Sc2Rh in Fddd by r²SCAN → PDOS(E_F) of scandium 3d orbitals per eV per atom of Sc 0.83, PDOS(E_F) of rhodium 4d orbitals per eV per atom of Rh 0.18
SrBiMnFeO6 in R3 by r2SCAN+U → average Bader charge of Sr 1.63 e, average Bader charge of Bi 1.95 e, average Bader charge of Mn 1.99 e, average Bader charge of Fe 1.94 e, average Bader charge of O -1.25 e
Pt8ZnB2 in C2/m by r²SCAN → theoretical band gap with SOC 0.00 eV
Y2Pt4AuSi3 in P-4m2 by r²SCAN → N(E_F) including spin-orbit coupling 0.58 per eV per atom
OsCl3 in R-3m by r2SCAN+rVV10 → average Bader charge of Os 1.12 e, average Bader charge of Cl -0.37 e
BaAg5Sn7 in Imm2 by r²SCAN → number of 5p electrons per tin atom in filled states 2.7, occupied Sn 5p band center relative to the Fermi level -3.16 eV
PuCoC2 in Amm2 by r²SCAN → number of 2p electrons per carbon atom in filled states 3.1, occupied C 2p band center relative to the Fermi level -5.02 eV
In5GaS6 in P21/m by r2SCAN shifted to the HSE06 gap → refractive index n_b at 589 nm 2.99, principal refractive index at 589 nm (axis inclined 27° to c) 3.03, n (λ = 589 nm, E at 24° to a) 3.31